DFT results

## CHNH₂* → NH₂* + CH* on Mo(111)
rev-vdW-DF2 results
remark: this method missed its lab check
transition-state energy relative to the adsorbed reactant: 0.48 eV

## surface reaction CO₂_ads → CO_ads + O_ads on Ru(0001) with 11.8 × 10¹⁴ cm⁻² of preadsorbed O, A = 1.02 nm²
RPBE//rev-vdW-DF2 results
transition-state energy relative to the adsorbed reactant: 1.97 eV
transition-state energy relative to the separately adsorbed products: 1.58 eV
energy of the activated complex relative to the reactant in the gas phase: 2.06 eV

## the reaction CCCC* → CCC* + C* on Ir(211)
RPBE//rev-vdW-DF2 results
transition-state energy relative to the adsorbed reactant: 1.18 eV

## reaction Ti(N(CH3)2)(NH3)(Cp)* → Ti(HN(CH3)2)(NH2)(Cp)* on N/Ti-terminated TiN(100)
rev-vdW-DF2 results
remark: this method missed its lab check; further bonds break past the saddle
transition-state energy relative to the adsorbed reactant: 1.03 eV

## elementary step CH₂C(O)CHC(CH₂)O* → CH₂C(O)CHC(CH)O* + H* on I-covered Rh(111) with 3.0 preadsorbed I atoms per nm², A = 1.01 nm²
r2SCAN+rVV10//rev-vdW-DF2 results
remark: the same calculation in rev-vdW-DF2 missed its lab check on clean surfaces' barriers; the slab's lower magnetic state isn't used
transition-state energy relative to the adsorbed reactant: 1.19 eV
transition-state energy relative to the separately adsorbed products: 0.69 eV
ΔEa,app (covered − clean), with gas-phase reference states: 0.25 eV

## reaction Ru(acac)3* → Ru(acac)2* + acac* on Al-terminated RuAl(100), acac: acetylacetonate
r2SCAN+rVV10//rev-vdW-DF2 results
remark: the same calculation in rev-vdW-DF2 missed its lab check; the path may rise further; only an estimate, as no saddle converged
transition-state energy relative to the adsorbed reactant: 0.48 eV
energy of the activated complex relative to the reactant in the gas phase: -2.95 eV

## dissociation of Mo(H₂O)N* into MoN* and H₂O* on Mo/N-terminated β-Mo₂N(001)
rev-vdW-DF2 results
remark: this method missed its lab check
transition-state energy relative to the adsorbed reactant: 0.58 eV

## AlH₃Cl(a) → AlH₂Cl(a) + H(a) on the Al-terminated (110) face of Al₃Ti
r2SCAN+rVV10//rev-vdW-DF2 results
remark: the same calculation in rev-vdW-DF2 missed its lab check; the saddle is mainly another motion than the bond's breaking
transition-state energy relative to the adsorbed reactant: 0.20 eV

## decomposition of surface-bound NH to H* and N* on Si-terminated C54 TiSi₂ (111)
RPBE//rev-vdW-DF2 results
transition-state energy relative to the adsorbed reactant: 1.27 eV

## loss of one H atom from adsorbed PH₂ to the Ni/Si-terminated NiSi(111) surface, leaving PH* and H*
optB88-vdW//rev-vdW-DF2 results
remark: the same calculation in rev-vdW-DF2 missed its lab check; the surface itself rearranges
transition-state energy relative to the adsorbed reactant: 0.35 eV

## SiHF(a) → SiH(a) + F(a) on the Si-terminated (110) face of Mo₃Si
RPBE//rev-vdW-DF2 results
transition-state energy relative to the adsorbed reactant: 0.71 eV

## reaction W((CH3)3CN)2* → W(CH3C(CH2)(CH3)N)((CH3)3CN)* + H* on W(110)
RPBE//rev-vdW-DF2 results
transition-state energy relative to the adsorbed reactant: 1.50 eV

## loss of one F atom from adsorbed SiF₃N(CH₃)₂ to the Co/Si-terminated CoSi(100) surface, leaving SiF₂N(CH₃)₂* and F*
r2SCAN+rVV10//rev-vdW-DF2 results
remark: the same calculation in rev-vdW-DF2 missed its lab check; the slab's lower magnetic state isn't used
transition-state energy relative to the adsorbed reactant: 0.77 eV
energy of the activated complex relative to the reactant in the gas phase: -0.32 eV

## reaction Ta((CH3)3CN)(N(CH3)2)* → Ta((CH3)3CN)* + N(CH3)2* on Si-terminated TaSi2(10-12)
rev-vdW-DF2 results
remark: this method missed its lab check; the barrier may be too low, as DFT didn't follow the whole path
transition-state energy relative to the adsorbed reactant: 1.18 eV

## CH₃CHCH(a) → CH₂CHCH(a) + H(a) on the Si-terminated (112) face of the tetragonal polymorph of MoSi₂
RPBE//rev-vdW-DF2 results
transition-state energy relative to the adsorbed reactant: 1.02 eV

## PH₂* dissociation to PH* + H* on Si-terminated PtSi(011) (cell axes ordered b < a < c)
RPBE//rev-vdW-DF2 results
remark: the barrier may be too low, as DFT didn't follow the whole path
transition-state energy relative to the adsorbed reactant: 0.99 eV

## reaction RuI* → Ru* + I* on Ru/Si-terminated CsCl-type RuSi(110)
rev-vdW-DF2 results
remark: this method missed its lab check
transition-state energy relative to the adsorbed reactant: 0.51 eV

## reaction SiCl2I* → SiCl2* + I* on Si-terminated ZrSi2(021) (axes c < a < b)
rev-vdW-DF2 results
remark: this method missed its lab check
transition-state energy relative to the adsorbed reactant: 0.05 eV